DFT results

[r²SCAN+rVV10] a-SiO2 (4.1 OH/nm²), (tert-butyl)phosphine adsorbed, 1.45 nm² surface unit cell (remark: one patch of a glass that a learned potential made; the slab has a lower form): difference in cell dipole moment, after minus before adsorption (positive if its positive end points outward) = 0.07 e Å, ΔE_ZPE of adsorption = 0.04 eV, harmonic-limit adsorption entropy at 250 °C, 1 bar = -163 J/(mol K)
[r²SCAN-D4//ωB97X-D3(BJ)] the gas-phase ion-pair formation e⁻ + NbCl5(PH3) → NbCl4(PH3)⁺ + Cl⁻ + e⁻ (remark: not checked against measurements): thermodynamic energy threshold E_thr at 0 K = 6.78 eV
[r²SCAN-D4//ωB97X-D3(BJ)] gas-phase dissociative electron attachment e⁻ + Sb(vinyl)2 → Sb(vinyl) + C2H3⁻ (remark: not checked against measurements): thermodynamic energy threshold E_thr at 0 K = 2.11 eV
[rev-vdW-DF2] the reaction cyclo[CH2CH2CHCHCH2CHCHCH]* → cyclo[CH2CHCHCHCH2CHCHCH]* + H* on Al-terminated θ-CuAl2(001) (remark: this method missed its lab check): activation energy (Ea) relative to the adsorbed reactant state = 1.21 eV
[B2GP-PLYP-D3(BJ)//ωB97X-D3(BJ)] the gas-phase dissociation SnMe(OMe) → Sn(OMe) + CH3 (remark: not checked against measurements): BDE at 0 K = 2.43 eV
[transition-state theory on optB88-vdW//r²SCAN+rVV10] hydroxylated m-ZrO2(-111) with 4.5 × 10¹⁴ bridging OH/cm², reaction O-H* + MoCl5 → O-MoCl4* + HCl at a full inhibitor layer of aniline (bound by aniline + OH* → C6H6N* + H2O; 2.3 per nm²), 1.33 nm² supercell, gas pressure 10 Pa (remark: not checked against measurements; from a constrained structure, not a true saddle; the separated products may be too high; with estimated vibrations): log10 of the site-normalized net reaction rate in s⁻¹ at 250 °C, with competing channels neglected = 0.3, log10 of the site-normalized net reaction rate in s⁻¹ at 400 °C, with competing channels neglected = 2.8, log10 of the site-normalized net reaction rate in s⁻¹ at 550 °C, with competing channels neglected = 2.5
[LAK on r²SCAN geometries] a-InGaO (In:Ga = 3:1), Ga atom (bonded to 4 O; 3.16 Å from the defect) at an O vacancy holding one H (charge +1; as H on metal; the missing O was bonded to 3 In and 1 Ga; nearest metals In at 2.1 Å, In at 2.4 Å, In at 2.5 Å, Ga at 3.2 Å and Ga at 3.4 Å) (remark: such values missed their lab check; a learned potential made the glass; includes a lasting rearrangement of the glass; the sign means little, as η is near 1): quadrupole interaction constant C_Q of the ⁷¹Ga nucleus = -14.7 MHz
[PBE0-D3(BJ) on r²SCAN+rVV10 geometries] hydrogenated amorphous silicon carbonitride (SiCN:H) with 39% H (modelled as Si36N22C28H54), reaction Si-CH3 + NH3 → Si-NH2 + CH4 of one molecule with one Si-CH3 bond, at one 1.87 Å bond picked for a low transition state, with the attacked Si bonded to 2 N and 2 C, and the leaving C to 3 H and 1 Si at angles of 109°, 110° and 114° to the bond (remark: the same calculation in r2SCAN+rVV10 missed its lab check on reaction energies; the glass is a bond-switching model): final-state energy relative to the free reactant molecule and pristine glass (by-product in the gas phase, negative if exoergic) = -0.81 eV
[transition-state theory on r²SCAN+rVV10] clean molybdenum (110) surface, Mo(CO)6 adsorbed on a full inhibitor layer of trimethylamine (bound by NMe3 → C3H8N* + ½ H2; 3.3 per nm²), less one molecule per cell,, 1.54 nm² supercell, gas pressure 10 Pa (remark: not checked against measurements; with estimated vibrations): log₁₀ of the equilibrium fractional surface coverage of the undissociated molecule at 250 °C, reactions excluded = -8.9
[DFT (r2SCAN)] amorphous Ga-Zn oxide (Ga:Zn = 1:5), O atom (bonded to 1 Ga and 3 Zn; 3.52 Å from the defect) at interstitial H (charge +1; as a hydroxyl; nearest metals Zn at 2.6 Å, Zn at 2.7 Å, Zn at 2.8 Å, Zn at 3.0 Å and Zn at 3.0 Å) (remark: such values missed their lab check; a learned potential made the glass; includes a lasting rearrangement of the glass): C_Q(¹⁷O) = 2.01 MHz, quadrupole asymmetry parameter η = 0.62
[r²SCAN+rVV10] monoclinic P21/c HfO2, epitaxial constraint: polar phase (011), biaxial strain +3%, orientation chosen by lowest energy for this phase: crystal density = 10.570 g cm⁻³, effective phonon frequency of the polar modes = 332 1/cm
[DFT (r2SCAN)] amorphous oxide with a metal composition of In:Ga:Zn = 1:2:1, O atom (bonded to 1 Ga and 2 Zn; 3.48 Å from the defect) at an O vacancy holding two H (charge 0; as two H on metals; the missing O was bonded to 1 In, 2 Ga and 1 Zn; nearest metals Zn at 1.9 Å, Ga at 2.0 Å, In at 2.2 Å, Ga at 3.0 Å and Ga at 3.2 Å) (remark: such values missed their lab check; a learned potential made the glass; includes a lasting rearrangement of the glass): C_Q(¹⁷O) = 3.41 MHz, quadrupole asymmetry parameter η = 0.79
[optB88-vdW//rev-vdW-DF2] Al(C2H5)(EtCp) adsorbed on Al-terminated RuAl(100) (remark: the same calculation in rev-vdW-DF2 missed its lab check): formation energy relative to Al(s), CH4(g) and H2(g) = 7.02 eV
[r²SCAN+rVV10] amorphous Si2N2O substrate exposing 1.7 NH2, 3.4 OH and 3.4 NH sites per square nanometer, reaction O-H* + HfCp(NMe2)3 → O-Hf(NMe2)3* + CpH (HfCp(NMe2)3 = (cyclopentadienyl)tris(dimethylamido)hafnium), 1.18 nm² surface unit cell (remark: one patch of a glass that a learned potential made; the slab has a lower form): dTS(H–C) of the bond formed in the reaction = 1.29 Å, dTS(Hf–O) of the bond formed in the reaction = 2.24 Å, dTS(O–H) of the bond cleaved in the reaction = 1.35 Å, lower bound on the imaginary frequency along the reaction coordinate at the transition state = 717 1/cm
[vdW-DF2] SF4/NiAl(110), clean surface, adsorbed as the whole molecule, 1.08 per square nanometre (remark: the same calculation in r2SCAN+rVV10 missed its lab check; at best metastable, as a reacted form is lower in r2SCAN+rVV10): ΔE_ads (negative means binding) = -0.32 eV
[r²SCAN+rVV10//rev-vdW-DF2] cyclo[CH(SiCl3)CHCHCHCH] adsorbed on Si-terminated Mo3Si(110) (remark: the same calculation in rev-vdW-DF2 missed its lab check on binding energies): harmonic ΔG_ads at 200 °C, 10 Pa = 0.59 eV, harmonic ΔG_ads at 300 °C, 10 Pa = 0.89 eV, harmonic ΔG_ads at 400 °C, 10 Pa = 1.17 eV